First-principles data

According to r2SCAN+rVV10, one Co atom adsorbed on two Ru monolayers grown pseudomorphically on Ir(111) (remark: the added element's arrangement is assumed) has an adatom–Ru bond length (shortest) at the most stable site of 2.41 angstrom, an adatom height at the lowest-energy site, relative to the outermost atom of the clean surface of 1.74 angstrom, a net atomic charge from Bader analysis at the most stable site of 0.19 e, an unsigned Hirshfeld spin moment of the adatom in its ground-state adsorption site of 2.19 μ_B and a hcp versus fcc hollow energy difference, hcp minus fcc of -0.215 eV.